First-principles data

CeCs$_{3}$F$_{6}$ (Fm$\bar{3}$m) was studied in r2SCAN+U, where its crystallographic density D$_{x}$ equals 4.11 g/cm3.
Y2Mg4Ga2Si (Pm) was studied in DFT (r2SCAN), where its V/N equals 21 A^3/atom.
Within DFT (r2SCAN), Bi$_{6}$Mn$_{2}$Sr$_{9}$O$_{2}$ (P4mm) is found to have a V/N of 32 A^3/atom.
Li3Ni2Cr3O8 (F222) was studied in r2SCAN+U, where its crystallographic density D$_{x}$ equals 5.00 g/cm3 and its formation energy ΔE$_{cp}$ relative to the most competing phases equals 17 meV atom⁻¹.